[DFT-r2SCAN] SrAl2O4 in Pnma, #62, (111) facet: E_surf = 1.24 J/m^2
[r2SCAN+rVV10] Cs2Cu3Au3S4 in Cm, #8, (110) facet: E_surf = 0.29 J/m^2
[r2SCAN+U+rVV10] Fe(NO3)2 in Pbca, #61, (010) facet: E_surf = 0.41 J/m^2
[r2SCAN+rVV10] Ba2MgS3 in Pnma, #62, (001) facet: E_surf = 0.63 J/m^2
[DFT-r2SCAN] Na3CaCuMo3O12 in Ia-3, #206, (100) facet: E_surf = 0.41 J/m^2
[r2SCAN+rVV10] Sr3BSbN2 in Pm-3m, #221, (111) facet (remark: may be polar): E_surf = 1.09 J/m^2
[r2SCAN+rVV10] Ta8Nb8PbSe7 in P4mm, #99, (001) facet: E_surf = 0.30 J/m^2
[DFT-r2SCAN] NaBiS2 in P41212, #92, (101) facet: E_surf = 0.38 J/m^2
[DFT-r2SCAN] Sc3InO6 in R3, (0001) surface: E_surf = 1.54 J/m^2
[DFT-r2SCAN] Ni4GeAs in Pmn21, #31, (120) facet, spin-unpolarized: E_surf = 1.08 J/m^2
[DFT-r2SCAN] Cu3AuO4 in P-6m2, #187, (20-21) facet: E_surf = 0.93 J/m^2
[DFT-r2SCAN] BaAu2SnSe4 in P422, #89, (110) facet: E_surf = 0.36 J/m^2